Simulation summary

BiSbTe₃ [P2/m], phosphorus-on-antimony substitution, an ordered alloy by DD-RSH-CAM -> shortest P–Te bond length, q = 0 2.55 Å, distance of the P atom from the lattice site, charge 0 0.26 Å